We ran DFT (LDA) on GaAlP2 (gallium aluminum phosphide) (P63mc, #186) (remark: doubtful: it includes the strain energy of another functional's geometry) and found that its energy of formation is -0.24 eV per atom.
We ran r2SCAN+D3(BJ)+SOC on Hf3NbC2N2 (R3m) and found that its calculated band gap is 0.00 eV.